Formula	Case	Method	Remark	Absolute IR intensity A per cell (E ∥ surface, both directions summed) [km/mol]
α-cristobalite SiO2(101) with 4.9 single silanols per nm²	band of the bend of OH bonded to Si (mixed with the Si-O stretch of OH bonded to Si; motion of the slab's own bonds; the 3rd highest in wavenumber of 3 such; one mode per cell) at the reacting site after the step Hf-O-H* + ZnEt2 → Hf-O-ZnEt* + C2H6 (earlier: HfCl4 binds at O-H and loses Cl as HCl, then H2O replaces the grafted group's Cl with OH, releasing HCl (three times)), 1.6 nm² cell	PBEsol	not checked against measurements; another conformer than in r2SCAN+rVV10; the product may have lower forms; rough, from few k-points	70